DFT results

Crystal  System  Theory  Remark  Mean linear lattice strain if the cell were freed [%]  Lattice strain along c if the cell were freed [%]  Lattice strain perpendicular to c if the cell were freed [%]  Linear lattice strain per dopant density [Å³]  Calculated change in the band gap from the dopants' lattice strain alone [eV]
α-Ga2O3 (R-3c) with Hf on 1.56% of the Ga sites (6.5×10²⁰ cm⁻³)  periodic array of neutral dopants, at the undoped r2SCAN lattice  r²SCAN  not checked against measurements  0.290  0.286  0.291  4.47  -0.097
heavily arsenic-doped SnO<sub>2</sub> (P42/mnm) with 2.08% tin-site substitution (5.7×10²⁰ cm⁻³)  periodic array of neutral dopants, at the undoped r2SCAN lattice  r²SCAN  not checked against measurements  -0.051  -0.061  -0.046  -0.89  0.018